First-principles data

HSE06 (partly with r2SCAN force constants) + T-matrix and Boltzmann transport run on 3C-SiC in F-43m, interstitial Cr, charge +1, 5 unpaired electrons, no free-carrier scattering, 1e20 defects/cm³ (remark: the same calculation in r2SCAN missed its lab check on dopants that give free carriers; the defect's scattering is probably a little low; leaves out scattering by the defect's spin or reorientation; may not be converged in the phonon mesh) finished: κL reduction at 300 K = 58 %, defect-induced thermal resistivity at 300 K = 2.6 m K/kW